Simulation summary

According to r2SCAN+rVV10, a surface W atom (bonded to 2 O and 10 W, and to N of the adsorbate; 1.1 Å below the adsorbate-free surface's top heavy atom) beside the adsorbed product of the step SiMe3(NMe2) → SiMe3* + NMe2* on O(2×1)/W(110) with threefold-hollow adsorption at θ_O = 0.5 (coverage 0.88 per nm²) (remark: the product may have lower forms) has a shortest bond length W-O of 2.05 Å, a longest bond length W-O of 2.12 Å, a shortest bond length W-W of 2.62 Å, a longest bond length W-W of 3.23 Å and a bond length W-N (to the adsorbate) of 2.23 Å.